DFT results

Task: estimate the PBE+U result for rhombohedral K4MnNi3F12 (potassium manganese nickel fluoride) (R-3m).
Answer: formation energy -2.7 eV per atom

Q: What does PBEsol give for Li2TaNbO6 (R3) (+0.8% uniaxial strain along [0001]) (remark: doubtful)?
A: The mean electron effective mass is 1.33 electron masses.